{"formula": "La3AuN", "sg": "Cmcm, no. 63", "xc": "r2SCAN+rVV10", "density of states at the Fermi level [per eV per atom]": 0.75}
{"formula": "V2Ru3Pt3", "sg": "Pmmm, no. 47", "xc": "r²SCAN", "density of states at the Fermi level [per eV per atom]": 0.48}
{"formula": "CoNiZnGa", "sg": "F-43m", "xc": "r²SCAN", "density of states at the Fermi level [per eV per atom]": 0.27}
{"formula": "Pd5SnBi", "sg": "P4/mmm, no. 123", "xc": "r²SCAN", "density of states at the Fermi level [per eV per atom]": 0.30}